Compound & System & Method & Shortest N_ads–Ge_surf bond distance [angstrom] & Largest change in C-N bond length on adsorption [angstrom] \\
\hline
HNMe2 adsorbed on bare Ge(111), with adatoms and rest atoms (2×2) & undissociated, 0.60 molecules/nm² & r2SCAN+rVV10 & 2.25 & 0.016 \\